DFT results

Compound; Space group; System; Functional; Remark; Result
BiInO3; Pna2_1, No. 33; biaxially strained by +0.5% in the (010) plane; r2SCAN; without LO-TO splitting; highest Γ-point phonon frequency 592 cm^-1
ordered Zn0.25Cd0.75Te; R3m, No. 160; -; LDA; -; lowest ω_opt(Γ) (< 0 if imaginary) 24.32 cm^-1
CuGaY2; Fm-3m, No. 225; -; WC; -; mean atomic volume 21.3 A^3/atom
CCo2RuSc; P4/mmm, No. 123; biaxially strained by -2% in the (001) plane; HSE06; -; "mean density of states in a window of roughly ±0.2 eV centred on EF 0.268 states/eV per atom; spin polarisation near the Fermi level 28.93 %; maximum local spin moment 1.612 μB"